Formula & Space group & System & Method & VBM depth below vacuum [eV] \\
\hline
MgHg2Cd2Te5 & I-4m2 & (001) surface, ending in half a plane of Hg over Te and Cd, from the bulk band edges & r²SCAN+rVV10 & 5.2 \\
(100)-oriented NaAgF₄ surface & I4/mcm, No. 140 & top layer 2 F, then NaAg, from the bulk band edges & r2SCAN meta-GGA & 9.1 \\
(11-21)-oriented Sr₃ZnNb₂O₉ surface & P-3m1, No. 164 & top layer O (out of NbO₂), then SrO, NbO (out of NbO₂) and SrO, from the bulk band edges & HSE06 hybrid DFT & 6.2 \\
SrSc2O4 & Cmcm & (001) surface, ending in SrO over O, from the bulk band edges & HSE06 hybrid DFT & 4.8 \\
(100)-oriented Ba₅Fe₄S₁₁ surface & Pmn2₁, No. 31 & top layer S, then Ba and BaS, from the bulk band edges & r²SCAN+rVV10 & 4.6 \\
(010)-oriented C₇H₉Cl₄Hg₂NO surface & P-1, No. 2 & top layer H (out of CNH₂), then H, C (out of 3 C), a half-occupied layer of C, H, H, CH, a half-occupied layer of C, 2 C (out of 3 C), H, CNH (out of CNH₂) and O, from the bulk band edges & r²SCAN+rVV10 & 5.3 \\
(10-10)-oriented BaIrSbO₆ surface & P312, No. 149 & top layer BaO₂, then Ir, from the bulk band edges & HSE06 hybrid DFT & 4.5 \\
(101)-oriented HfTi₂Pt₄Sb₄ surface & I-42m, No. 121 & top layer a half-occupied layer of Sb, then Pt, from the bulk band edges & HSE06 hybrid DFT & 5.0 \\
(110)-oriented BaSi₂O₂N₂ surface & Pbcn, No. 60 & top layer SiN, then O, from the bulk band edges & HSE06 hybrid DFT & 5.8 \\
(010)-oriented CsSO₃F surface & P2₁/c, No. 14 & top layer a half-occupied layer of O, then S, Cs, OF, OF, Cs, S and 4 O, from the bulk band edges & HSE06 hybrid DFT & 8.5 \\
BeGeP2 & I-42d & (101) surface, ending in half a plane of P over Be, from the bulk band edges & r2SCAN meta-GGA & 5.0 \\
(110)-oriented Y₃SbO₇ surface & Cmcm, No. 63 & top layer a half-occupied layer of O, then 3 O, from the bulk band edges & r2SCAN meta-GGA & 7.1 \\